PBEsol+SOC run on CaReF6 [R-3], uniaxial strain ε = -0.8% along [0001] finished: total magnetic moment per atom = 0.36 μ_B/atom
WC run on Sc3Hf3MnTeSe [P-6], magnetic ordering: ferromagnetic finished: total magnetic moment per atom = 0.11 μ_B/atom
TM run on Ti2MnF9 [P-3m1] finished: total magnetic moment per atom = 0.50 μ_B/atom
r2SCAN run on CaCrS2 [P4/nmm] finished: total magnetic moment per atom = 1.00 μ_B/atom
LDA run on FeS [P6_3/mmc], lattice parameters set to VS values finished: total magnetic moment per atom = 0.87 μ_B/atom
EV93 run on Co2RuPd [P2_1/m] finished: total magnetic moment per atom = 0.90 μ_B/atom
PBEsol+SOC run on MnNi2Pd2Cu3 [P4mm] finished: total magnetic moment per atom = 0.48 μ_B/atom
PBEsol run on RuNi2Pt2Pd [P4/mmm], +2% biaxial strain in the (001) plane, other dimensions held finished: total magnetic moment per atom = 0.25 μ_B/atom
r2SCAN run on Mn2RhSe4 [C2/m], parallel magnetic moments finished: total magnetic moment per atom = 1.27 μ_B/atom
PBEsol run on CaScMn2Ge2 [P-3m1], spin spiral with a rotation angle of 120° finished: total magnetic moment per atom = 0.00 μ_B/atom
r2SCAN run on SrVF6 [Fm-3m] finished: total magnetic moment per atom = 0.12 μ_B/atom
rev-vdW-DF2 run on ZrV2SeS5 [Cm] finished: total magnetic moment per atom = 0.22 μ_B/atom
PBEsol run on IrNiPd4 [Amm2], (001) biaxial strain, ε = +0.75% finished: total magnetic moment per atom = 0.32 μ_B/atom
rVV10 run on RhCuF6 [C2/m], C2/m ordering, 33% unlike pairs finished: total magnetic moment per atom = 0.25 μ_B/atom
WC run on Mn5Fe2Ni3 [P4/mmm] finished: total magnetic moment per atom = 1.93 μ_B/atom
PBEsol run on Mn2CuCd [F-43m], lattice parameters set to Mn2CuIn values finished: total magnetic moment per atom = 0.04 μ_B/atom
PBEsol run on FePtAuCu [I-4m2] finished: total magnetic moment per atom = 0.88 μ_B/atom
PBEsol run on Sc2MnTeO8 [Cmmm], AFM stacking of FM (110) layers finished: total magnetic moment per atom = 0.00 μ_B/atom
SCAN+rVV10 run on FeRh2Al [P4/mmm], on the lattice of FeRh2In finished: total magnetic moment per atom = 1.13 μ_B/atom
HSE06 run on Co6Fe3Al2In [Immm], uniaxial strain ε = -0.75% along [100] finished: total magnetic moment per atom = 1.39 μ_B/atom
r2SCAN run on CrNi2Al [Fm-3m] finished: total magnetic moment per atom = 1.05 μ_B/atom
PBEsol run on Mg2CoCu3O6 [Pm], UUD spin structure finished: total magnetic moment per atom = 0.05 μ_B/atom
r2SCAN run on GdAu2Mg [Fm-3m], lattice parameters set to GdAu2Li values finished: total magnetic moment per atom = 1.83 μ_B/atom
r2SCAN run on BaNi3Si [P4/nmm], lattice parameters set to BaAu3Si values finished: total magnetic moment per atom = 0.41 μ_B/atom